DFT results

Ti5BBi3 (space group P63/mcm)
functional: DFT (r2SCAN)
3d-projected electron count per Ti site in the occupied bands: 3.0
occupied Ti 3d band center relative to the Fermi level: -1.90 eV
2p-projected electron count per B site in the occupied bands: 2.6
occupied B 2p band center relative to the Fermi level: -2.93 eV
6s-projected electron count per Bi site in the occupied bands: 1.6
occupied Bi 6s band center relative to the Fermi level: -12.20 eV

AlIr₅Zr₂ (space group Pbam, No. 55)
functional: DFT (r2SCAN)
mean net atomic charge of Zr from Bader analysis: 1.84 e
mean net atomic charge of Ir from Bader analysis: -1.14 e
mean net atomic charge of Al from Bader analysis: 2.03 e

BBaBiO₄ (space group C2/m, No. 12)
functional: r²SCAN shifted to the HSE06 gap
long-wavelength refractive index: 1.96
high-frequency dielectric constant ε_∞: 3.84
index of refraction at 589 nm: 2.01
zero-frequency electronic birefringence Δn(0): 0.096
birefringence at 589 nm: 0.108
ν_d: 28

Cs₃O₈PuY₃ (space group R-3m, No. 166)
functional: r²SCAN+U
E_form: -3.08 eV per atom

BaAcAsTe (space group R3m)
functional: r²SCAN+rVV10
electron density-of-states effective mass: 0.94 m_0
N_c at 300 K: 2.3e+19 cm⁻³
E_CB2 − E_CB1: 2.50 eV
valence-band hole effective mass: 0.68 m_0
hole density-of-states effective mass: 1.1 m_0
N_v at 300 K: 3e+19 cm⁻³

Ga₃Ti₃V₂ (space group Immm, No. 71)
functional: DFT (r2SCAN)
Drude plasma frequency: 2.00 eV
rms band velocity at the Fermi level: 2.18 ×10⁵ m/s
figure of merit ρ_0λ: 30.4 ×10⁻¹⁶ Ω m²
minimum plasma frequency: 1.24 eV
plasma frequency along the direction where it is highest: 2.66 eV
product of bulk resistivity and mean free path (ρ_0λ) along the optimal axis: 18.5 ×10⁻¹⁶ Ω m²

SmCoB5O10 (space group P21/c)
functional: r²SCAN+U
mean net atomic charge of Sm from Bader analysis: 2.32 e
mean net atomic charge of Co from Bader analysis: 1.46 e
mean net atomic charge of B from Bader analysis: 2.43 e
mean net atomic charge of O from Bader analysis: -1.59 e

Li2Sr2Ge3 (space group Cmcm)
functional: DFT (r2SCAN)
N(E_F): 0.39 per eV per atom